We ran r2SCAN+rVV10 on HfAgRbTe3 (Cmcm) and found that its net moment is 0.0 μB per atom.